Computed values

## RhCl₃···GeH₃ pre-reaction complex for gas-phase abstraction leading to RhCl₂ + GeH₃Cl, doublet
PW6B95-D3(BJ)//ωB97X-D3(BJ) results
remark: not checked against measurements; a ground state's spin is unsure
relative enthalpy at 298 K (vs. separated reactants): -247.3 kJ mol⁻¹

## product complex of the gas-phase ligand exchange Hf(N(CH3)2)4 + AlCl3 → Hf(N(CH3)2)3Cl + Al(N(CH3)2)Cl2, singlet
r2SCAN-D4//ωB97X-D3(BJ) results
remark: not checked against measurements
relative enthalpy at 298 K (vs. separated reactants): -258.6 kJ mol⁻¹

## the reactant complex of the gas-phase ligand exchange MoO2(C2H5)Cl + Zn(C2H5)2 → MoO2(C2H5)2 + Zn(C2H5)Cl, singlet
r2SCAN-D4//ωB97X-D3(BJ) results
remark: not checked against measurements
relative enthalpy at 298 K (vs. separated reactants): -24.2 kJ mol⁻¹

## ScBr₃···SiCl₃ pre-reaction complex for gas-phase abstraction leading to ScBr₂ + SiBrCl₃, doublet
r2SCAN-D4//ωB97X-D3(BJ) results
remark: not checked against measurements
relative enthalpy at 298 K (vs. separated reactants): -70.1 kJ mol⁻¹

## reactant complex of the gas-phase reaction Ru(cyclo[CHCHCHCHN])(EtCp) + Si(OH)3(Si(OH)3) → Ru(Si(OH)3)(EtCp) + Si(OH)3(cyclo[NCHCHCHCH]), singlet; second reactant: a molecular model of an oxygen vacancy, which is an Si-Si bond; surface modeled: silica
PBE0-D3(BJ)//ωB97X-D3(BJ) results
remark: not checked against measurements
relative enthalpy at 298 K (vs. separated reactants): -59.5 kJ mol⁻¹

## pre-reactive complex for the protonolysis reaction Mo(NH₂)F₅ + NH₃ → Mo(NH₂)₂F₄ + HF in the gas phase, singlet
PBE0-D3(BJ)//ωB97X-D3(BJ) results
remark: not checked against measurements
relative enthalpy at 298 K (vs. separated reactants): -64.2 kJ mol⁻¹

## intermediate species in the vapor-phase ligand exchange of HfH₂Cl₂ with AlH₃ producing HfH₃Cl and AlH₂Cl, singlet, with both the old and the new bonds
r2SCAN-D4//ωB97X-D3(BJ) results
remark: not checked against measurements
relative enthalpy at 298 K (vs. separated reactants): -97.8 kJ mol⁻¹

## post-reaction complex of the gas-phase protolysis TaF₅ + HBr → TaBrF₄ + HF, singlet
PBE0-D3(BJ)//ωB97X-D3(BJ) results
remark: not checked against measurements
relative enthalpy at 298 K (vs. separated reactants): -0.7 kJ mol⁻¹

## prereaction complex for gas-phase formation of RhH(CH₂CHCH₂)F(CO) from Rh(CH₂CHCH₂)(CO) and HF by oxidative addition (OA), singlet
PW6B95-D3(BJ)//ωB97X-D3(BJ) results
remark: not checked against measurements
relative enthalpy at 298 K (vs. separated reactants): -27.1 kJ mol⁻¹

## the reactant complex of the gas-phase protolysis Al(CH3CH(CH3)O)(CH3)2 + CH3CH2OH → Al(CH3CH(CH3)O)(CH3CH2O)(CH3) + CH4, singlet
ωB97M-V//ωB97X-D3(BJ) results
remark: not checked against measurements
relative enthalpy at 298 K (vs. separated reactants): -87.6 kJ mol⁻¹

## the reactant complex of the gas-phase protolysis Pt(OH)Cl(CO)2 + H2O → Pt(OH)2(CO)2 + HCl, singlet
PW6B95-D3(BJ)//ωB97X-D3(BJ) results
remark: not checked against measurements
relative enthalpy at 298 K (vs. separated reactants): -28.9 kJ mol⁻¹

## the product complex of the gas-phase ligand exchange Co(acac)2 + Si2H6 → CoH(acac) + CH3C(O)CHC(CH3)OSiH2SiH3, quartet; acac: acetylacetonate
PBE0-D3(BJ)//ωB97X-D3(BJ) results
remark: not checked against measurements
relative enthalpy at 298 K (vs. separated reactants): 78.5 kJ mol⁻¹